DFT results

## intermetallic ZrV3Ru4 in Im-3m
LDA (VWN) results
remark: doubtful: it includes the strain energy of another functional's geometry
ΔE_mix vs. Pm-3m VRu and Pm-3m ZrRu: 99.34 meV/atom

## intermetallic Zr3VRu4 in Im-3m
PBEsol results
ΔE_mix vs. Pm-3m VRu and Pm-3m ZrRu: 80.71 meV/atom
Poisson's ratio (Hill): 0.328
polycrystalline P-wave velocity: 5.776 km s⁻¹
vt (polycrystal): 2.924 km s⁻¹
Debye temperature from elastic constants: 387.6 K